DFT results

1. ZnCuCaSr in R3m: r²SCAN+rVV10 ΔEf -0.13 eV/atom